Simulation summary

crystal & symmetry & theory & calculated VBM–CBM gap [eV] \\
\hline
CrIn$_{4}$ & Im$\bar{3}$m & LAK & 0.0 \\